First-principles data

Within RPBE//rev-vdW-DF2, the surface reaction CoH(PF3)4(a) → Co(PF3)4(a) + H(a) on the Si termination of CoSi2(111) in the presence of 6.1 preadsorbed Si atoms per nm² (surface cell area 1.49 nm²) (remark: the surface itself rearranges; the barrier may be too low, as DFT didn't follow the whole path) is found to have a reverse reaction barrier with respect to separately adsorbed products of 1.44 eV.
SiH4* dissociating to SiH3* + H* on Rh(111) at 2.5 Me-amd/nm² (1.57 nm² cell, Me-amd: N,N'-dimethylacetamidinate) was studied in optB88-vdW//rev-vdW-DF2 (remark: the same calculation in rev-vdW-DF2 missed its lab check on clean surfaces' barriers; a bond is so stretched that an adsorbate may be little more than its pieces; the path may rise further; only an estimate, as no saddle converged), where its reverse reaction barrier with respect to separately adsorbed products equals 2.43 eV.
Within optB88-vdW//rev-vdW-DF2, SiH2I2* dissociation to SiH2I* and I* on the Ni/Si-terminated NiSi(111) surface at a preadsorbed Ni coverage of 7.8 nm⁻² (surface cell area 1.16 nm²) (remark: the same calculation in rev-vdW-DF2 missed its lab check on clean surfaces' barriers; a bond is so stretched that an adsorbate may be little more than its pieces; the path may rise further; only an estimate, as no saddle converged; further bonds break past the saddle) is found to have a reverse reaction barrier with respect to separately adsorbed products of 0.39 eV.
CH2C(O)CHCCH* dissociation to CH2CCHCCH* and O* on the Al/Ir-terminated IrAl(110) surface at a preadsorbed Al coverage of 11.7 nm⁻² (surface cell area 1.02 nm²) was studied in RPBE//rev-vdW-DF2 (remark: the surface itself rearranges; an adsorbed state may be short-lived), where its reverse reaction barrier with respect to separately adsorbed products equals 1.89 eV.
Within RPBE//rev-vdW-DF2, the reaction O2* → 2 O* on Si-terminated tetragonal WSi2(112) precovered with 12.9 O per nm² (1.24 nm² cell) (remark: the surface itself rearranges; the layer rearranges into a higher form than its reference, and a lower one may exist; may include a further rebuilding of the surface) is found to have a reverse reaction barrier with respect to separately adsorbed products of 4.53 eV.
the reaction CH3CH2OH* → CH3CH2O* + H* on Ru(0001) precovered with 2.5 acac per nm² (1.59 nm² cell, acac: acetylacetonate) was studied in rev-vdW-DF2 (remark: this method missed its lab check on clean surfaces' barriers; an adsorbed state may be short-lived; the barrier may be too high, as the path starts above the reactants' lowest state), where its reverse reaction barrier with respect to separately adsorbed products equals 1.33 eV.
HCOOH(ads) → COOH(ads) + H(ads) on Mo(321) at a Cl precoverage of 7.2 nm⁻² (surface cell area 1.11 nm²) was studied in RPBE//rev-vdW-DF2 (remark: the barrier may be too high, as the path starts above the reactants' lowest state), where its reverse reaction barrier with respect to separately adsorbed products equals 1.00 eV and its transition-state destabilization relative to the clean surface, both energies referenced to the gas (positive = less stable) equals 1.28 eV.
the reaction SiH3CH3* → SiH2CH3* + H* on Si-terminated NbSi2(10-12) precovered with 3.9 N(CH3)2 per nm² (1.53 nm² cell) was studied in rev-vdW-DF2 (remark: this method missed its lab check on clean surfaces' barriers; the surface itself rearranges; the layer rearranges into a higher form than its reference, and a lower one may exist), where its reverse reaction barrier with respect to separately adsorbed products equals 0.95 eV.
Within rev-vdW-DF2, the reaction CO* → C* + O* on Al/Co-terminated CoAl(110) precovered with 6.6 O per nm² (0.91 nm² cell) (remark: this method missed its lab check on clean surfaces' barriers) is found to have a reverse reaction barrier with respect to separately adsorbed products of 1.57 eV and a transition-state destabilization relative to the clean surface, both energies referenced to the gas (positive = less stable) of -0.36 eV.
Within RPBE//rev-vdW-DF2, the reaction CH3OH* → CH3* + OH* on Ir(111) precovered with 1.9 hfac per nm² (1.61 nm² cell, hfac: hexafluoroacetylacetonate) (remark: the layer rearranges into a higher form than its reference, and a lower one may exist) is found to have a reverse reaction barrier with respect to separately adsorbed products of 1.87 eV.
the reaction SiH3CH3* → CH3* + SiH3* on Ni-terminated δ-Ni2Si(100) (axes b < a < c) precovered with 7.6 CH3 per nm² (surface cell area 1.05 nm²) was studied in RPBE//rev-vdW-DF2 (remark: the layer rearranges into a higher form than its reference, and a lower one may exist; the search may have missed a lower arrangement of the layer; only an estimate, as no saddle converged), where its reverse reaction barrier with respect to separately adsorbed products equals 0.86 eV and its ETS − E(gas-phase reactant) equals 3.63 eV.
the elementary step *SiH2Cl2 → *SiHCl2 + *H on Si-terminated C54-TiSi2(111) in the presence of 1.7 preadsorbed C6H6 per nm² (surface cell area 1.82 nm²) was studied in rev-vdW-DF2 (remark: this method missed its lab check on clean surfaces' barriers), where its reverse reaction barrier with respect to separately adsorbed products equals 0.58 eV and its ETS − E(gas-phase reactant) equals -0.63 eV.